| formula | symmetry | case | method | remark | result |
|---|---|---|---|---|---|
| LiTaO3 | R3c | LiNbO3-type structure, in uniaxial strain normal to (11-20), lateral lattice held | PBEsol | not checked against measurements | ideal strength with lateral strains fixed at zero (first peak in true stress) 12.0 GPa; engineering strain corresponding to the ideal tensile strength 9.0 % |
| cubic Ta | No. 229 | one-dimensional strain normal to (100), laterally clamped | r²SCAN | not checked against measurements; in r2SCAN an instability sets in before the peak | ideal strength with lateral strains fixed at zero (first peak in true stress) 35.8 GPa; engineering strain corresponding to the ideal tensile strength 51 %; ratio of theoretical strength to longitudinal modulus 0.133 |
| cubic GaAs | No. 216 | one-dimensional strain normal to (111), laterally clamped | HSE06 on r²SCAN geometries | not checked against measurements; in r2SCAN an instability sets in before the peak | ideal strength under uniaxial strain (estimated at the r2SCAN peak strain) 12.7 GPa |
| HfO2 | P21/c | baddeleyite structure, axes a < b < c, β = 100°, in uniaxial strain normal to (100), lateral lattice held | HSE06 on r²SCAN geometries | not checked against measurements; in r2SCAN an instability sets in before the peak | ideal strength under uniaxial strain (estimated at the r2SCAN peak strain) 32.8 GPa |
| hexagonal Ru | No. 194 | one-dimensional strain normal to (10-10), laterally clamped | r²SCAN | not checked against measurements; in r2SCAN an instability sets in before the peak | ideal strength with lateral strains fixed at zero (first peak in true stress) 49.4 GPa; engineering strain corresponding to the ideal tensile strength 19.4 %; ratio of theoretical strength to longitudinal modulus 0.082 |
| cubic Si | No. 227 | one-dimensional strain normal to (110), laterally clamped | RPBE | not checked against measurements | ideal strength with lateral strains fixed at zero (first peak in true stress) 20.2 GPa; engineering strain corresponding to the ideal tensile strength 24 % |
| cubic TiN | No. 225 | one-dimensional strain normal to (100), laterally clamped | PBEsol | not checked against measurements; in r2SCAN an instability sets in before the peak | ideal strength with lateral strains fixed at zero (first peak in true stress) 38.7 GPa; engineering strain corresponding to the ideal tensile strength 15 % |
| cubic Al | No. 225 | one-dimensional strain normal to (100), laterally clamped | r²SCAN | not checked against measurements; in r2SCAN an instability sets in before the peak | ideal strength with lateral strains fixed at zero (first peak in true stress) 14.9 GPa; engineering strain corresponding to the ideal tensile strength 30 %; ratio of theoretical strength to longitudinal modulus 0.104 |
| cubic W | No. 229 | one-dimensional strain normal to (111), laterally clamped | r²SCAN | not checked against measurements | ideal strength with lateral strains fixed at zero (first peak in true stress) 53.9 GPa; engineering strain corresponding to the ideal tensile strength 33 %; ratio of theoretical strength to longitudinal modulus 0.101 |
| cubic Rh | No. 225 | one-dimensional strain normal to (111), laterally clamped | RPBE | not checked against measurements; in r2SCAN an instability sets in before the peak | ideal strength with lateral strains fixed at zero (first peak in true stress) 35.5 GPa; engineering strain corresponding to the ideal tensile strength 21 % |
| cubic Cu | No. 225 | one-dimensional strain normal to (111), laterally clamped | PBEsol | not checked against measurements; in r2SCAN an instability sets in before the peak | ideal strength with lateral strains fixed at zero (first peak in true stress) 25.9 GPa; engineering strain corresponding to the ideal tensile strength 24 % |
| cubic InP | No. 216 | one-dimensional strain normal to (110), laterally clamped | r²SCAN | not checked against measurements | ideal strength with lateral strains fixed at zero (first peak in true stress) 13.6 GPa; engineering strain corresponding to the ideal tensile strength 24 %; ratio of theoretical strength to longitudinal modulus 0.112 |
| cubic NiAl | No. 221 | one-dimensional strain normal to (100), laterally clamped | r²SCAN | not checked against measurements; run without spin, though a magnetic state lies lower at the highest stress; in r2SCAN an instability sets in before the peak | ideal strength with lateral strains fixed at zero (first peak in true stress) 35.5 GPa; engineering strain corresponding to the ideal tensile strength 57 %; ratio of theoretical strength to longitudinal modulus 0.152 |
| rhombohedral LiNbO3 | No. 161 | LiNbO3-type, uniaxial strain perpendicular to (0001), lateral lattice parameters fixed | PBEsol | not checked against measurements; in r2SCAN an instability sets in before the peak | ideal strength with lateral strains fixed at zero (first peak in true stress) 24.4 GPa; engineering strain corresponding to the ideal tensile strength 16.5 % |
| Al2O3 | R-3c | corundum-type structure, in uniaxial strain normal to (11-20), lateral lattice held | RPBE | not checked against measurements; in r2SCAN an instability sets in before the peak | ideal strength with lateral strains fixed at zero (first peak in true stress) 33.6 GPa; engineering strain corresponding to the ideal tensile strength 15 % |
| AlN | P63mc | wurtzite structure, in uniaxial strain normal to (10-10), lateral lattice held | r²SCAN | not checked against measurements | ideal strength with lateral strains fixed at zero (first peak in true stress) 47.1 GPa; engineering strain corresponding to the ideal tensile strength 18 %; ratio of theoretical strength to longitudinal modulus 0.115 |
| GaN | P63mc | wurtzite structure, in uniaxial strain normal to (0001), lateral lattice held | RPBE | not checked against measurements | ideal strength with lateral strains fixed at zero (first peak in true stress) 25.4 GPa; engineering strain corresponding to the ideal tensile strength 12 % |
| orthorhombic TiSi2 | No. 70 | C54, b < a < c, uniaxial strain ⊥ (001), transverse lattice vectors fixed | RPBE | not checked against measurements; in r2SCAN an instability sets in before the peak | ideal strength with lateral strains fixed at zero (first peak in true stress) 28.4 GPa; engineering strain corresponding to the ideal tensile strength 21 % |
| hexagonal Si3N4 | No. 176 | β-Si3N4 type, strained along the (10-10) normal, no transverse cell relaxation | HSE06 on r²SCAN geometries | not checked against measurements | ideal strength under uniaxial strain (estimated at the r2SCAN peak strain) 58.7 GPa |
| Mo | Im-3m | in uniaxial strain normal to (110), lateral lattice held | r²SCAN | not checked against measurements; in r2SCAN an instability sets in before the peak | ideal strength with lateral strains fixed at zero (first peak in true stress) 46.2 GPa; engineering strain corresponding to the ideal tensile strength 27 %; ratio of theoretical strength to longitudinal modulus 0.108 |
| CoSi2 | Fm-3m | fluorite-type structure, in uniaxial strain normal to (100), lateral lattice held | PBEsol | not checked against measurements; in r2SCAN an instability sets in before the peak | ideal strength with lateral strains fixed at zero (first peak in true stress) 37.5 GPa; engineering strain corresponding to the ideal tensile strength 48 % |
| tetragonal WSi2 | No. 139 | C11b, uniaxial strain ⊥ (100), transverse lattice vectors fixed | RPBE | not checked against measurements; in r2SCAN an instability sets in before the peak | ideal strength with lateral strains fixed at zero (first peak in true stress) 40.0 GPa; engineering strain corresponding to the ideal tensile strength 21 % |
| trigonal SiO2 | No. 152 | α-quartz structure, uniaxial strain perpendicular to the (10-10) plane, in-plane lattice parameters fixed | PBEsol | not checked against measurements; the crystal gives way abruptly | ideal strength with lateral strains fixed at zero (first peak in true stress) 49.9 GPa; engineering strain corresponding to the ideal tensile strength 36.8 % |
| Ga2O3 | C2/m | β-gallia-type structure, axes b < c < a, β = 104°, in uniaxial strain normal to (100), lateral lattice held | r²SCAN | not checked against measurements; in r2SCAN an instability sets in before the peak | ideal strength with lateral strains fixed at zero (first peak in true stress) 14.5 GPa; engineering strain corresponding to the ideal tensile strength 9.0 %; ratio of theoretical strength to longitudinal modulus 0.060 |